Calculated properties

[PBEsol] Si: the Si(001) surface with 1 Cl and 2 F added, and 1 Si removed, structure a0042f: energy relative to the starting structure = 0.01 eV
[r²SCAN+rVV10] YInS2 [R-3m]: formation enthalpy = -1.63 eV atom⁻¹
[PET-MAD] Nb2In2C [R-3m], (0001) surface: H2 dissociation TS energy from a machine-learning potential on structures it optimized = 0.86 eV, co-adsorption energy of neighbouring H2 fragments from a machine-learning interatomic potential at its own optimised geometries = 0.36 eV
[r²SCAN] SnO, doped with 10^18.5 cm⁻³ Na, grown at 300 °C with anion share 1 and 10^−2 bar of hydrogen, annealed at 250 °C (remark: hydrogen from H2 or its compound with the anion, whichever gives it the lower chemical potential): log10 of the free hole concentration p in cm⁻³ = 19.36, log10 of the solubility limit in cm⁻³ = 19.14, chemical potential excess over saturation = -0.0864 eV